First-principles data

r2SCAN+rVV10 run on Hf₀.₅Zr₀.₅O₂ in the tetragonal P42/nmc structure with Al replacing 6.25% of the cations, charge-balanced by vacancies on 1.56% of the O sites, zero pressure, one Hf₁₅Zr₁₅Al₂O₆₃ SQS finished: effective coordination number of O = 3.1, mean bond length of O = 2.105 Å
r2SCAN+rVV10 run on polar o-Hf₀.₇₅Zr₀.₂₅O₂ with 6.25% of the cations replaced by Sr and 3.12% of the O sites left vacant as compensation, zero pressure, one Hf₂₃Zr₇Sr₂O₆₂ SQS finished: effective coordination number of O = 3.3, mean bond length of O = 2.130 Å
r2SCAN+rVV10 run on antipolar orthorhombic (Pbca) HfO2 with Ca on 6.25% of the cation sites and Mo on 6.25% of the cation sites, stress-free, one quasi-random Hf28Ca2Mo2O64 cell finished: effective coordination number of O = 3.3, mean bond length of O = 2.116 Å
r2SCAN+rVV10 run on Hf₀.₅Zr₀.₅O₂ (Pca2₁) doped with Ge at 6.25% of the cation sublattice, (111) film, εxx = εyy = +1%, single SQS cell (Hf₁₅Zr₁₅Ge₂O₆₄) finished: effective coordination number of O = 3.2, mean bond length of O = 2.112 Å